Calculated properties

## Co3CuGa2Ti2 (space group P4_2/mcm)
r²SCAN results
shear modulus: 86 GPa
Young's modulus: 220 GPa

## cubic ruthenium ditelluride
r²SCAN results
shear modulus: 85 GPa
Young's modulus: 207 GPa

## C4Mn2V3 (space group P-3m1)
r²SCAN results
shear modulus: 157 GPa
Young's modulus: 389 GPa

## Fe3O5 (space group P2_1/c)
r2SCAN+U results
shear modulus: 45 GPa
Young's modulus: 118 GPa

## MoOCl3 (space group P-421m)
r2SCAN+U+rVV10 results
shear modulus: 13 GPa
Young's modulus: 30 GPa

## MgMn2N2 (space group C2/m)
r²SCAN results
shear modulus: 109 GPa
Young's modulus: 252 GPa

## lithium manganese(III) oxide (space group I4_1/a)
r2SCAN+U results
shear modulus: 78 GPa
Young's modulus: 191 GPa

## La2Th3 (space group R-3m)
r2SCAN+rVV10 results
shear modulus: 28.7 GPa
Young's modulus: 70 GPa

## INSi (space group Pca2_1)
r²SCAN results
shear modulus: 26 GPa
Young's modulus: 64 GPa

## TiFe2Ni4Zn2Al3 (space group P-3m1)
r²SCAN results
shear modulus: 66 GPa
Young's modulus: 172 GPa

## Co2PtCu2 (space group Pmma)
r²SCAN results
shear modulus: 76 GPa
Young's modulus: 203 GPa

## CaNbO2N (space group Pmc21)
r²SCAN results
shear modulus: 91 GPa
Young's modulus: 227 GPa

## Mn2O3 (space group R-3)
r2SCAN+U results
shear modulus: 68 GPa
Young's modulus: 182 GPa

## Cu2Lu2O5 (space group Pna2_1)
r2SCAN+U results
shear modulus: 60 GPa
Young's modulus: 158 GPa

## DyO12V8 (space group I4_1/amd)
r2SCAN+U results
shear modulus: 48 GPa
Young's modulus: 133 GPa

## Ni2O4Pt (space group Imma)
r2SCAN+U results
shear modulus: 50 GPa
Young's modulus: 136 GPa

## Co3Ga4Mn (space group I4/mmm)
r²SCAN results
shear modulus: 63 GPa
Young's modulus: 163 GPa

## NiPd2Se (space group Cmcm)
r²SCAN results
shear modulus: 31 GPa
Young's modulus: 86 GPa

## NiPrSb (space group F-43m)
r²SCAN results
shear modulus: 45 GPa
Young's modulus: 115 GPa

## CoPd11Y4 (space group I4/mmm)
r²SCAN results
shear modulus: 56 GPa
Young's modulus: 147 GPa

## Y4Mn3Ga4Al (space group R3m)
r²SCAN results
shear modulus: 52 GPa
Young's modulus: 127 GPa

## Fe3InO6 (space group Ia-3)
r2SCAN+U results
shear modulus: 74 GPa
Young's modulus: 198 GPa

## FeNb2 (space group Imma)
r²SCAN results
shear modulus: 53 GPa
Young's modulus: 143 GPa

## BaSnS3 (space group Pnma)
r2SCAN+rVV10 results
shear modulus: 30 GPa
Young's modulus: 76 GPa